Calculated properties

amorphous SiO2 with 4.1 OH per nm², reaction [C4H10O2Si]H* + Ru(EtCp)2 → [C4H10O2Si]Ru(EtCp)* + EtCpH (Ru(EtCp)2 = bis(ethylcyclopentadienyl)ruthenium) at a full inhibitor layer of butyltrihydroxysilane (bound by Si(nBu)(OH)3 + H* → SiC4H11O2* + H2O; 2.8 per nm²), less one molecule per cell,, 1.45 nm² cell, gas at 10 Pa by transition-state theory on ωB97M-V//r2SCAN+rVV10 (remark: not checked against measurements; an unconfirmed saddle; one patch of a glass that a learned potential made; the slab has a lower form; with estimated vibrations) => log10 of the rate constant of the reaction from the adsorbed state in s⁻¹ (250 °C) -11.7
amorphous HfO2 with 6.7 OH per nm², reaction [C2F3O2]* + HfCl4 → Cl* + [C2F3O2]HfCl3* at a full inhibitor layer of CF3COOH (bound by CF3COOH + OH* → C2O2F3* + H2O; 4.2 per nm²), less one molecule per cell,, 1.19 nm² cell, gas at 10 Pa by transition-state theory on HSE06-D3(BJ)//r2SCAN+rVV10 (remark: not checked against measurements; an unconfirmed saddle; one patch of a glass that a learned potential made; with estimated vibrations) => log10 of the rate constant of the reaction from the adsorbed state in s⁻¹ (250 °C) 6.6
amorphous Si3N4 surface with 4.3 NH2 nm⁻² and 4.3 NH nm⁻², reaction AcOH → OAc* + H* (by O-H scission, opening one of the surface's Si-N bonds; AcOH = acetic acid), 1.16 nm² cell, gas at 10 Pa by transition-state theory on ωB97M-V//r2SCAN+rVV10 (remark: r2SCAN+rVV10 missed its lab check on sticking probabilities; its edge-sharing tetrahedra may be unusually reactive; one patch of a glass that a learned potential made; the slab has a lower form; with estimated vibrations) => log10 of the rate constant of the reaction from the adsorbed state in s⁻¹ (250 °C) 8.9
bare (0001) face of ruthenium, reaction Ta(NMe2)5 → Ta(NMe2)4* + NMe2* (Ta(NMe2)5 = pentakis(dimethylamido)tantalum) at a full inhibitor layer of acetylacetone (enol) (bound by Hacac → C5H7O2* + ½ H2; 2.5 per nm²), less one molecule per cell,, 1.57 nm² cell, gas at 10 Pa by transition-state theory on rev-vdW-DF2//r2SCAN+rVV10 (remark: not checked against measurements; with estimated vibrations) => log10 of the rate constant of the reaction from the adsorbed state in s⁻¹ (250 °C) -15.1
a-Al2O3 slab with 7.2 surface OH per nm², reaction MoCl5 → MoCl4* + Cl* at a full inhibitor layer of butylsilane (bound by SiH3(nBu) + H* → SiC4H11* + H2; 2.7 per nm²), 1.11 nm² cell, gas at 10 Pa by transition-state theory on rev-vdW-DF2//r2SCAN+rVV10 (remark: not checked against measurements; an unconfirmed saddle; one patch of a glass that a learned potential made; the slab has a lower form; with estimated vibrations) => log10 of the rate constant of the reaction from the adsorbed state in s⁻¹ (400 °C) 5.1
bare (110) face of tungsten, reaction SiH3(NiPr2) → SiH3* + NiPr2* (SiH3(NiPr2) = (diisopropylamino)silane) at a full inhibitor layer of butanethiol (bound by BuSH → C4H9* + S* + ½ H2; 2.7 per nm²), 1.48 nm² cell, gas at 10 Pa by transition-state theory on rev-vdW-DF2//r2SCAN+rVV10 (remark: not checked against measurements; an unconfirmed saddle; the inhibitors move aside, over an unknown barrier; with estimated vibrations) => log10 of the rate constant of the reaction from the adsorbed state in s⁻¹ (250 °C) -3.6
amorphous WO3 with 4.1 OH per nm² (a model of tungsten's native oxide), reaction [C2H3O2]* + HfCl4 → Cl* + [C2H3O2]HfCl3 at a full inhibitor layer of acetic acid (bound by AcOH + OH* → C2H3O2* + H2O; 3.4 per nm²), less one molecule per cell,, 1.46 nm² cell, gas at 10 Pa by transition-state theory on rev-vdW-DF2//r2SCAN+rVV10 (remark: not checked against measurements; a structure isn't fully relaxed; from a constrained structure, not a true saddle; one patch of a glass that a learned potential made; with estimated vibrations) => log10 of the rate constant of the reaction from the adsorbed state in s⁻¹ (250 °C) 0.1
bare Mo(110), reaction [C6H17N2Si]* + Hf(NMe2)4 → NMe2* + [C6H17N2Si]Hf(NMe2)3* (Hf(NMe2)4 = tetrakis(dimethylamido)hafnium) at a full inhibitor layer of bis(dimethylamino)dimethylsilane (bound by SiMe2(NMe2)2 → SiC6H17N2* + ½ H2; 2.0 per nm²), 1.54 nm² cell, gas at 10 Pa by transition-state theory on rev-vdW-DF2//r2SCAN+rVV10 (remark: not checked against measurements; from a constrained structure, not a true saddle; with estimated vibrations) => log10 of the rate constant of the reaction from the adsorbed state in s⁻¹ (250 °C) -21.6
a-TiO2 slab with 4.1 surface OH per nm², reaction [C5H5N]H* + Hf(NMe2)4 → [C5H5N]Hf(NMe2)3* + HNMe2 (Hf(NMe2)4 = tetrakis(dimethylamido)hafnium) at a full inhibitor layer of pyridine (bound by pyridine + H* → C5H6N*; 1.4 per nm²), 1.46 nm² cell, gas at 10 Pa by transition-state theory on rev-vdW-DF2//r2SCAN+rVV10 (remark: not checked against measurements; a lower path may exist; from a constrained structure, not a true saddle; one patch of a glass that a learned potential made; the reference layer relaxed to a lower form; the top may be a constrained point on the way into the layer; with estimated vibrations) => log10 of the rate constant of the reaction from the adsorbed state in s⁻¹ (250 °C) 6.8